Computed values

[r²SCAN on HSE06 geometries] diamond cubic Si in No. 227, (Niᵢ + Zn_Si) complex, charge 0, spin 1, about C3v symmetry, nucleus: Ni with 1 Zn at 2.30 Å and 6 Si at 2.48 to 2.59 Å, part of the defect and with the most spin (remark: not checked against measurements; the ground state is unsure): ⁶¹Ni quadrupole coupling constant = 10.7 MHz